DFT results

| compound | case | functional | remark | quadrupole coupling constant e²qQ/h of ⁷⁵As [MHz] | integrated spin magnetization in the atom's Voronoi volume [electrons] |
|---|---|---|---|---|---|
| zinc-blende GaAs | vacancy–Sn defect pair (Vac_{Ga}–Sn_{Ga}), charge 0, spin 1, about Cs symmetry, nucleus: As with 4 Ga at 2.45 to 2.47 Å, 7.87 Å from the atom with the most spin, mean of 2 alike | r2SCAN on HSE06 geometries | probably depends on the cell's size | 14.5 | 0.042 |